DFT results

Task: estimate the DFT-r2SCAN result for a neutral vacancy on the phosphorus sublattice (site 4 of 8) in ordered Ga₀.₁₂₅Al₀.₈₇₅P (P3m1) (supercell size: 64 atoms) (remark: doubtful: the moment doesn't fit the electron count, so bands are partly filled on this k-mesh).
Answer: total magnetic moment per cell 0.778 Bohr magnetons and largest local magnetic moment (spin contribution) 0.076 Bohr magnetons